Calculated properties

In3AlSb4 in I-42m, self-trapped hole; r2SCAN+rVV10 (remark: no self-trapped carrier was found); self-trapping energy 0.00 eV
ZnSc4N2S in P-6m2, neutral vacancy on the Zn sublattice, Zn-rich; DFT-r2SCAN; energy of formation with atoms fixed at their unrelaxed positions 1.29 eV
Ti3O in P-31c, (11-22) surface, ending in 3 Ti over 2 O; DFT-r2SCAN; workfunction 3.8 eV
Y3TaO7 in C2221, N on O's site, site 4b at 0 0.43 0.25; DFT-HSE06; (3+/2+) defect level above the top of the valence band 0.54 eV; (3+/2+) defect level below the bottom of the conduction band 4.60 eV
BiSn3S6 in P2_1/m; r2SCAN+rVV10; centre-to-centre layer separation in the crystal 8.69 angstrom; nearest atom-pair distance across the interlayer gap 3.14 angstrom
PdV2Te6 in C2/m; r2SCAN+rVV10; vertical distance between the top and bottom atoms of a layer 4.15 angstrom; centre-to-centre layer separation in the crystal 6.63 angstrom; nearest atom-pair distance across the interlayer gap 3.75 angstrom
Ca3HfZr2N6 in C2/m, vacancy on the N sublattice, site 4i at 0.17 0 0.06; r2SCAN with HSE06 band edges (remark: further charges may be stable); free-to-bound emission linewidth at 300 K (electron capture in charge state +3) 0.43 eV
Y5Sb4S in I4/m, (110) surface, ending in Sb over Y and, on the other side, ending in YSb over YSb; r2SCAN+rVV10; average surface energy of the two slab faces 1.02 J/m2; average tensile surface stress (τ11 + τ22)/2 1.0 N/m